DFT-PBEsol run on Co3Al2 (P4/mmm), +1% biaxial strain in the (001) plane finished: strain normal to the (001) plane = -1.360 %
r²SCAN+D3(BJ) run on indium monoselenide (InSe) (C2/m), -1% biaxial strain parallel to (100) (remark: doubtful: it relaxed to a cell whose proportions differ from the given one's by over 8%) finished: volume = 26 Å³ per atom
DFT-HSE06 run on N2 Ni1 O1 Sr3 (P4/mmm), cell parameters taken from Ba₃NiN₂O finished: net moment = 0.3 μB per atom
DFT-HSE06 run on titanium disulfide (TiS₂), 2D sheet, cell parameters taken from HfS₂ finished: electron affinity = 5.4 eV